First-principles data

[HSE06] SrMgAg [P4/nmm], (100) surface, 4.5 Å film (remark: doubtful: it includes the strain energy of another functional's geometry): surface energy σ = 0.58 J/m2